Computed values

| compound | space group | system | theory | remark | result | experiment |
|---|---|---|---|---|---|---|
| orthorhombic Pr5Ni6In11 intermetallic | Cmmm | (010) slab, outermost layer Ni, subsurface PrIn5 | r2SCAN | - | work function 3.9 eV | - |
| Ba2YAlSe5 | P-1 | Mg on Y's site | r2SCAN+rVV10 with HSE06 band edges | - | transition level above valence band (+1/0) 0.43 eV; transition level below conduction band (+1/0) 2.10 eV; transition level above valence band (0/-1) 0.52 eV; transition level below conduction band (0/-1) 2.01 eV | - |
| orthorhombic TlI | - | (111) slab, outermost layer Tl, subsurface I, from the bulk band edges | r2SCAN+rVV10 | - | electron affinity 3.2 eV | TlI (Cmcm): electron affinity = 3 eV |
| HfO2 | - | Cu migration by the interstitial mechanism, polar orthorhombic, charge +1 | RPA+ on HSE06's orbitals | this method missed its lab check | migration barrier (along [0 0 1]) 1.18 eV | - |
| gallium nitride (GaN) | - | complex of C on the N site and Cd on the Ga site | r2SCAN | - | lowest energy found relative to the nearest pair (charge -2, 3.23 Å apart) -0.58 eV; lowest energy found relative to the nearest pair (charge -2, 3.73 Å apart) -0.56 eV; lowest energy found relative to the nearest pair (charge -2, 3.74 Å apart) -0.54 eV; lowest energy found relative to the nearest pair (charge -2, 4.54 Å apart) -0.51 eV | - |
| tetragonal Ga2SiS | I-42d | N on the Si site | HSE06 | - | transition level above valence band (+1/-1) 1.47 eV; transition level below conduction band (+1/-1) 0.65 eV | - |
| orthorhombic mercury cadmium sulfide (Hg2CdS3) | Cmc2_1 | (110) slab, outermost layer Hg2S2, subsurface HgCdS2, from the bulk band edges | r2SCAN+rVV10 | - | electron affinity 4.9 eV | - |
| trigonal lithium indium molybdenum oxide (LiInMo3O8) | P3m1 | Mg on the Li site | HSE06 | further charges may be stable | transition level above valence band (+1/0) 2.23 eV; transition level below conduction band (+1/0) 0.46 eV | - |